Simulation summary

[PBE0-D3(BJ)] gas-phase reaction MoCl5 → MoCl4 + Cl: Mo-Cl internuclear distance to the outgoing ligand in the undissociated reactant = 2.291 Å, Σ(Wiberg-Mayer bond orders) to the leaving ligand = 0.89, relaxed bond stiffness (inverse compliance) of the bond being cleaved = 210 N/m, atoms-in-molecules (AIM) charge on the leaving ligand in the reactant = -0.46 e, electronic dissociation energy to unrelaxed fragments = 248 kJ/mol